Computed values

## BaMnFeP₂, slab model of the (100) surface, about 8 Å thick
PBEsol results
work function: 3.7 eV

## Ag3Sn, (100) film, about 9 Å thick ({11-20} on the underlying hexagonal axes), with Cu for the outermost Ag
r²SCAN results
work function: 4.4 eV